DFT results

According to optB86b-vdW+U, CaMnCl₄ (P2/m) has a net magnetic moment of 0.83 μB per atom.
According to PBEsol, the (112̄0) surface of Cu₂FeAlO₄ (P3̄m1) (t_film = 4.2 Å) (remark: doubtful) has an electron affinity of 4.25 eV.
At the HSE06 level, the (100) surface of MoIr₈ (I4/mmm) (t_film = 8.1 Å) (remark: doubtful: it includes the strain energy of another functional's geometry) shows a surface energy of 3.37 J/m².
At the r²SCAN+D3(BJ)-ATM level, the (11-20) surface of KPtO6I (P312) (7.8 Å film) shows a surface energy of 1.25 J/m².
According to MS-B86bl, v_{Si}⁰ in V₃SiC (Pnma) (40-atom host supercell, chemical potentials taken from the elemental phases) (remark: doubtful: it includes the strain energy of another functional's geometry) has a formation energy of 3.46 eV.
According to r2SCAN, NiAu₆Cu₅ (Immm) has a density of states within about 0.4 eV of the Fermi level of 0.380 states/eV per atom.
At the OFR2 level, As_{Ga}⁰ (site 4 of 4) in InGa₄P₄As (R3m) (30-atom host supercell, chemical potentials taken from the elemental phases) (remark: doubtful: it includes the strain energy of another functional's geometry) shows a formation energy of 2.34 eV.
According to HISS, Co substituting for Pd (site 1 of 2) in D024 TiPd3 (P63/mmc) (1 in 36) has a density of states within about 0.4 eV of the Fermi level of 0.178 states/eV per atom.
According to HSE06, Sn_{Bi} in Ba₂ZnBi₂ (C2/c) (substituted fraction x = 1/12) has a theoretical widest gap near the Fermi level of 0.403 eV and a theoretical gap between filled and empty levels of 0.000 eV.
At the HSE06 level, Cs₂Mn₃Se₄ (Ibam) (remark: not the ground state) shows a theoretical widest gap near the Fermi level of 2.378 eV, a theoretical gap between filled and empty levels of 2.378 eV and a largest spin moment on one atom of 4.576 μB.
At the LDA level, the (11-20) surface of MgZn2SSe2 (P3m1) (4.0 Å film) shows a theoretical band gap of 2.50 eV.
At the HSE06+D3(BJ) level, I substituting for Se (site 6 of 7) in Hf3Zr2Se7Te3 (P3m1) (1 in 21) shows a density of states within about 0.4 eV of the Fermi level of 0.182 states/eV per atom.
At the HSE06 level, Cd₂HgZn₃S₆ (Pm) shows a theoretical widest gap near the Fermi level of 1.983 eV and a theoretical gap between filled and empty levels of 1.983 eV.
At the HISS level, Te_{S} (site 2 of 4) in HgZn₂S₃ (R3) (substituted fraction x = 1/24) shows a theoretical widest gap near the Fermi level of 2.466 eV and a theoretical gap between filled and empty levels of 2.466 eV.
At the r²SCAN+rVV10 level, CoAl (P2₁3) shows a formation energy of -0.33 eV per atom. When CoAl (B2, Pm-3m) is measured, the formation enthalpy is -108.4 kJ/mol.
At the LDA level, the (100) surface of YAu₂Al₂ (I4/mmm) (t_film = 8.2 Å) (remark: doubtful) shows a density of states within about 0.2 eV of the Fermi level of 0.559 states/eV per atom.
According to r²SCAN+SOC, Hf_{Zr} in Ba₃Zr₂TaO₉ (P3̄m1) (substituted fraction x = 1/4) has a substitution energy of -0.15 eV.
According to HSE06, the (110) surface of In₂GaAs₃ (C222₁) (t_film = 17.0 Å) has an ionization potential of 5.00 eV.
According to r²SCAN+rVV10, a two-dimensional crystal of HfSn₄SSe₉ (remark: doubtful) has an ionization potential of 6.16 eV.
At the HSE06 level, Na_{Sr} in SrGeP₂ (I4̄2d) (substituted fraction x = 1/8) shows a theoretical widest gap near the Fermi level of 1.322 eV and a theoretical gap between filled and empty levels of 0.000 eV.
According to r2SCAN, the (11-20) surface of CuGePSe (R3m) (13.4 Å film) has a work function of 4.85 eV.
According to optB88-vdW, a neutral Cl interstitial in FeWO4Cl (P4/nmm) (28-atom cell) (remark: not the ground state) has a net spin moment of the cell of 19 μB and a largest spin moment on one atom of 3.920 μB.
According to HSE06, the (100) surface of Cs2PbF2Cl2 (I4/mmm) (9.7 Å film) has a theoretical band gap of 4.98 eV.
At the r2SCAN level, the (100) surface of Ir₃Zn (Imm2) (t_film = 5.4 Å) shows a theoretical band gap of 0.00 eV.
At the HSE06 level, a neutral P-on-Ni antisite in UNi2P2 (I4/mmm) (25-atom cell) shows a density of states within about 0.4 eV of the Fermi level of 0.415 states/eV per atom, a spin polarisation near the Fermi level of -2.60 %, a net spin moment of the cell of 12.38 μB and a largest spin moment on one atom of 1.968 μB.
According to mBEEF, Ir substituting for Rh in LiRhGa2 (Fm-3m) (1 in 8) (remark: doubtful: it includes the strain energy of another functional's geometry) has a substitution energy of 0.30 eV.
At the r2SCAN level, a thin film exposing the (100) face of Ag₃Sn (~9 Å slab cut parallel to {11-20} of the hexagonal parent structure, with Au occupying the outermost Ag sites) (remark: doubtful) shows a density of states within about 0.2 eV of the Fermi level of 0.431 states/eV per atom.
According to PBEsol, the (100) surface of Fe2Pd8Ag (C2/m) (13.2 Å film) has a work function of 4.61 eV.
At the r2SCAN level, a neutral Ge vacancy (site 2 of 3) in Ge5Si7 (P2) (48-atom cell, Ge-rich) (remark: doubtful) shows a formation energy of 3.61 eV.
At the PBEsol level, a neutral Ni-on-Pd antisite in SrPdNiSb2 (P4/nmm) (30-atom cell) shows a density of states within about 0.4 eV of the Fermi level of 0.552 states/eV per atom.
At the r2SCAN level, V₃Cr₂ (I4/mmm) shows a theoretical band gap of 0.00 eV.
At the GFN1-xTB (tight binding) level, V_{Ge}⁰ (site 2 of 2) in GeSiC₃ (Cm) (supercell of 50 atoms) shows a density of states within about 0.4 eV of the Fermi level of 0.112 states/eV per atom.